compound	space group	system	theory	paramagnetic DMFT band gap [eV]	long-time local moment from DMFT [μ_B]	DMFT instantaneous local magnetic moment [μ_B]
CrFeNi2	P4/mmm	double counting: fixed, kelvin: 600	PBEsol+DMFT at 600 K with a fixed double counting, paramagnetic	0.0	2.1	2.86